With PBEsol, we obtain for randomly placed Mg atoms on Ir sites in Ir (Fm-3m, cubic) (12.0 per 100 lattice sites) a closest Mg···Mg contact of 2.70 Å, a shortest Mg–Ir distance of 2.66 Å and a closest Ir···Ir contact of 2.63 Å.